{"formula": "ordered PbS0.2Te0.8", "sg": "Imm2, orthorhombic", "xc": "MACE-MPA-0 (machine-learned potential)", "lowest optical-branch frequency at the BZ center (negative for an imaginary mode) [1/cm]": 19.64}
{"formula": "Ni2AgSb", "sg": "P4/mmm, tetragonal", "xc": "PET-OMat-S (machine-learned potential)", "lowest optical-branch frequency at the BZ center (negative for an imaginary mode) [1/cm]": 16.25}
{"formula": "Cr4HfSe8", "sg": "P-3m1, trigonal", "xc": "SevenNet-l3i5 (machine-learned potential)", "lowest optical-branch frequency at the BZ center (negative for an imaginary mode) [1/cm]": 44.51}
{"formula": "Ti5W4Ir", "sg": "P4/mmm, tetragonal", "xc": "hybrid DFT (HSE06)", "lowest optical-branch frequency at the BZ center (negative for an imaginary mode) [1/cm]": 42.66}
{"formula": "In7GaP2As6", "sg": "Pmm2, orthorhombic", "xc": "PET-OMat-S (machine-learned potential)", "lowest optical-branch frequency at the BZ center (negative for an imaginary mode) [1/cm]": 42.53}
{"formula": "Hf3V4N7", "sg": "C2/m, monoclinic", "xc": "MACE-MPA-0 (machine-learned potential)", "lowest optical-branch frequency at the BZ center (negative for an imaginary mode) [1/cm]": 72.27}
{"formula": "IrSb", "sg": "P63mc, hexagonal", "xc": "PET-MAD-S 1.6 (machine-learned potential)", "lowest optical-branch frequency at the BZ center (negative for an imaginary mode) [1/cm]": 19.36}
{"formula": "PtCoAl", "sg": "P63/mmc, hexagonal", "xc": "DFT-PBEsol", "lowest optical-branch frequency at the BZ center (negative for an imaginary mode) [1/cm]": -91.93}
{"formula": "Mg2Sn2P3Sb", "sg": "C2, monoclinic", "xc": "MACE-MPA-0 (machine-learned potential)", "lowest optical-branch frequency at the BZ center (negative for an imaginary mode) [1/cm]": 66.70}
{"formula": "lanthanum lutetium oxide (LaLuO3)", "sg": "R-3c, rhombohedral", "xc": "DFT-PBEsol", "lowest optical-branch frequency at the BZ center (negative for an imaginary mode) [1/cm]": -118.4}
{"formula": "PtAuSn6", "sg": "R-3", "xc": "PET-OMAD-S (machine-learned potential)", "lowest optical-branch frequency at the BZ center (negative for an imaginary mode) [1/cm]": 26.70}
{"formula": "La5As4Bi", "sg": "I4/mmm, tetragonal", "xc": "SevenNet-0 (machine-learned potential)", "lowest optical-branch frequency at the BZ center (negative for an imaginary mode) [1/cm]": 31.45}